O/Os(1 ML)/Ru/Os(0001) system subjected to -1.3% strain by r2SCAN (VASP) -> O adsorption energy at 1/4 ML -2.55 eV, O adsorption energy from 1/4 to 1/2 ML -2.18 eV, change in work function at 1/4 ML 0.07 eV, upright O vibration at 1/4 ML 528 cm⁻¹
oxygen on Be(0001) by PET-MAD (a learned potential) -> O adsorption energy at 1/4 ML -4.51 eV, O adsorption energy from 1/4 to 1/2 ML -4.53 eV, O adsorption energy from 1/2 to 1 ML -3.05 eV, upright O vibration at 1/4 ML 477 cm⁻¹
oxygen on a monolayer of Rh on Ru(0001) at +3% strain by PET-MAD (a learned potential) -> O adsorption energy at 1/4 ML -2.96 eV, O adsorption energy from 1/4 to 1/2 ML -2.47 eV, O adsorption energy from 1/2 to 1 ML -1.73 eV, upright O vibration at 1/4 ML 451 cm⁻¹
oxygen on Os_ML/Ir(111) by r2SCAN (our DFT code, four layers) -> O adsorption energy at 1/4 ML -2.72 eV, change in work function at 1/4 ML -0.052 eV
O-covered Pt(111) under a strain of +6% by PET-MAD (a learned potential) -> O adsorption energy at 1/4 ML -2.57 eV, O adsorption energy from 1/4 to 1/2 ML -2.00 eV, O adsorption energy from 1/2 to 1 ML -1.11 eV, upright O vibration at 1/4 ML 364 cm⁻¹
O-covered Al(111) under a strain of -2% by r2SCAN (VASP, free layers: 2, k points: 12, layers: 4) -> O adsorption energy at 1/4 ML -4.53 eV, O adsorption energy from 1/4 to 1/2 ML -4.75 eV, change in work function at 1/4 ML -0.15 eV, upright O vibration at 1/4 ML 418 cm⁻¹
oxygen on a monolayer of Ti on Re(0001) at +1.5% strain by PET-MAD (a learned potential) -> O adsorption energy at 1/4 ML -6.54 eV, O adsorption energy from 1/4 to 1/2 ML -6.62 eV, O adsorption energy from 1/2 to 1 ML -6.00 eV, upright O vibration at 1/4 ML 514 cm⁻¹
O-covered Re(0001) under a strain of -3% by PET-MAD (a learned potential) -> O adsorption energy at 1/4 ML -4.60 eV, O adsorption energy from 1/4 to 1/2 ML -4.48 eV, O adsorption energy from 1/2 to 1 ML -3.72 eV, upright O vibration at 1/4 ML 552 cm⁻¹
oxygen adsorbed on a single atomic layer of ruthenium on silver (111) subjected to -3% strain by PET-MAD (a learned potential) -> O adsorption energy at 1/4 ML -4.54 eV, O adsorption energy from 1/4 to 1/2 ML -3.97 eV, O adsorption energy from 1/2 to 1 ML -3.15 eV, upright O vibration at 1/4 ML 434 cm⁻¹
O-covered Ni(111) under a strain of -3% by PET-MAD (a learned potential) -> O adsorption energy at 1/4 ML -3.42 eV, O adsorption energy from 1/4 to 1/2 ML -2.25 eV, O adsorption energy from 1/2 to 1 ML -0.285 eV, upright O vibration at 1/4 ML 571 cm⁻¹
chemisorbed O on 1 ML of Mg on Pd-covered Pt(111) strained by +9.5% by r2SCAN (VASP) -> O adsorption energy at 1/4 ML -4.07 eV, O adsorption energy from 1/4 to 1/2 ML -3.92 eV, O adsorption energy from 1/2 to 1 ML -3.26 eV, upright O vibration at 1/4 ML 360 cm⁻¹
chemisorbed O on 1 ML of Al on Pt-covered Ru(0001) strained by -0.5% by HSE06 (VASP) -> O adsorption energy at 1/4 ML -4.58 eV, O adsorption energy from 1/4 to 1/2 ML -4.73 eV, O adsorption energy from 1/2 to 1 ML -5.05 eV, change in work function at 1/4 ML 0.24 eV
oxygen on a monolayer of Rh on Ir(111) by r2SCAN (our DFT code, four layers) -> O adsorption energy at 1/4 ML -2.12 eV, O adsorption energy from 1/4 to 1/2 ML -1.76 eV, O adsorption energy from 1/2 to 1 ML -1.03 eV, change in work function at 1/4 ML 0.50 eV, upright O vibration at 1/4 ML 470 cm⁻¹
oxygen on Co(0001) at -2% strain by BEEF-vdW (VASP, free layers: 2, k points: 12, layers: 5) -> O adsorption energy at 1/4 ML -2.33 eV, O adsorption energy from 1/4 to 1/2 ML -1.45 eV, O adsorption energy from 1/2 to 1 ML -0.529 eV, change in work function at 1/4 ML 0.77 eV
O/Os(0001) by the mean of r2SCAN and BEEF-vdW -> O adsorption energy at 1/4 ML -2.55 eV, O adsorption energy from 1/4 to 1/2 ML -2.06 eV, O adsorption energy from 1/2 to 1 ML -1.43 eV, change in work function at 1/4 ML 0.012 eV, upright O vibration at 1/4 ML 507 cm⁻¹, energy of swapping the top two layers under oxygen 0.00 eV/atom
oxygen on Ti(0001) by BEEF-vdW (VASP) -> O adsorption energy at 1/4 ML -5.74 eV, O adsorption energy from 1/4 to 1/2 ML -5.46 eV, change in work function at 1/4 ML -0.04 eV, upright O vibration at 1/4 ML 452 cm⁻¹